Simulation summary

When Re at a Σ17(530)[001] STGB of bcc Mo (Γ = 1/0.87 atoms/nm²) is calculated with DFT (r2SCAN) (remark: this method missed its lab check), the lowest segregation energy, referenced to a substitutional site in bulk Mo (negative values favour segregation) is -0.31 eV.